Task: estimate the r2SCAN result for Au diffusion in bulk Cu (remark: this method missed its lab check).
Answer: sum of migration energy and any defect formation energy 1.80 eV